{"compound": "Ge3 Mo2 Si1", "space_group": "Cm, No. 8", "method": "DFT-PBEsol", "ρ(300 K) [micro-ohm cm]": 26.1}